Calculated properties

tetragonal Cs4Li4PoTe3 (space group I4mm, tetragonal)
functional: r2SCAN meta-GGA
lowest optical phonon frequency at Γ (imaginary shown as negative): 45.73 cm^-1
average ε∞: 4.371
n∞ (orientational average): 2.091
linear birefringence (e-ray index minus o-ray index): -0.096